DFT results

Zr2VTe6, neutral Te vacancy (next to 1 V and 2 Zr) in a sheet, 27-atom host supercell
functional: TM
remark: doubtful
net spin magnetic moment per cell: 5.666 μ_B

ZrI3 (P63/mcm), Te substituting for I, 16.7% Te
functional: rVV10
remark: doubtful
net spin magnetic moment per cell: 0.500 μ_B
largest on-site spin moment: 0.146 μ_B

MgCrP2O7 (No. 5), neutral O vacancy (site 4 of 4), 33-atom host supercell
functional: r²SCAN+rVV10
net spin magnetic moment per cell: 12 μ_B
largest on-site spin moment: 3.347 μ_B

Ba2PrSbO6 (R-3), neutral Pr vacancy, 40-atom cell
functional: DFT (r2SCAN)
net spin magnetic moment per cell: 3 μ_B
largest on-site spin moment: 1.144 μ_B